Q: What does optB88-vdW on rev-vdW-DF2 geometries give for an ordered monolayer of the amine C18H39N (R-NH2 → RNH2*, R = octadecyl) on bare Cu(111) surface (5.21 molecules per nm², 2 per cell) (remark: not checked against measurements; noisy by about 0.05 eV)?
A: The work function Φ of the uncoated substrate is 5.11 eV.

Task: estimate the optB88-vdW on rev-vdW-DF2 geometries result for an ordered monolayer of the phosphonic acid C6H7O3P (R-PO(OH)2 → RPO3* + H2, R = phenyl) on bare Co(0001) surface (3.17 molecules per nm², 1 per cell) (remark: not checked against measurements; noisy by about 0.05 eV).
Answer: work function Φ of the uncoated substrate 5.24 eV

Task: estimate the optB88-vdW on rev-vdW-DF2 geometries result for an ordered monolayer of the thiol C7H8S (R-SH → RS* + ½ H2, R = benzyl) on bare Ru(0001) surface (3.97 molecules per nm², 2 per cell) (remark: not checked against measurements; noisy by about 0.05 eV).
Answer: work function Φ of the uncoated substrate 5.33 eV

Q: What does optB88-vdW on rev-vdW-DF2 geometries give for an ordered monolayer of the phosphonic acid C6H7O3P (R-PO(OH)2 → RPO3* + H2, R = phenyl) on pristine TiN(100) (4.48 molecules per nm², 2 per cell) (remark: not checked against measurements; noisy by about 0.05 eV)?
A: The work function Φ of the uncoated substrate is 3.19 eV.

Q: What does r2SCAN+rVV10 on rev-vdW-DF2 geometries give for an ordered monolayer of the thiol C12H10S (R-SH → RS* + ½ H2, R = biphenyl-4-yl) on bare Au(111) surface (4.58 molecules per nm², 2 per cell) (remark: not checked against measurements; without the herringbone reconstruction)?
A: The work function Φ of the uncoated substrate is 5.28 eV.

Q: What does optB88-vdW on rev-vdW-DF2 geometries give for an ordered monolayer of the carboxylic acid C7H6O2 (R-COOH → RCOO* + ½ H2, R = phenyl) on bare W(110) surface (4.04 molecules per nm², 2 per cell) (remark: not checked against measurements; noisy by about 0.05 eV)?
A: The work function Φ of the uncoated substrate is 5.07 eV.

Q: What does BEEF-vdW on rev-vdW-DF2 geometries give for an ordered monolayer of the thiol C18H38S (R-SH → RS* + ½ H2, R = octadecyl) on bare Ag(111) surface (5.56 molecules per nm², 2 per cell) (remark: not checked against measurements)?
A: The work function Φ of the uncoated substrate is 4.65 eV.

Q: What does BEEF-vdW on rev-vdW-DF2 geometries give for an ordered monolayer of the carboxylic acid C19H38O2 (R-COOH → RCOO* + ½ H2, R = octadecyl) on bare Ta(110) surface (4.35 molecules per nm², 1 per cell) (remark: not checked against measurements)?
A: The work function Φ of the uncoated substrate is 5.01 eV.